[a dielectric-dependent hybrid + SOC] LaScO3/AgTa0.25Sb0.75O3 heterojunction (substrate: KTaO3(001)): valence-band offset (LaScO3 minus AgTa0.25Sb0.75O3) = -0.516 eV, theoretical band gap Eg of LaScO3 = 6.200 eV, theoretical band gap Eg of AgTa0.25Sb0.75O3 = 1.882 eV
[HSE06 + SOC] Ge/In0.4375Al0.5625As0.1875P0.8125 heterojunction (substrate: Ge(110)): valence-band offset (Ge minus In0.4375Al0.5625As0.1875P0.8125) = 1.233 eV, theoretical band gap Eg of Ge = 0.716 eV, theoretical band gap Eg of In0.4375Al0.5625As0.1875P0.8125 = 2.050 eV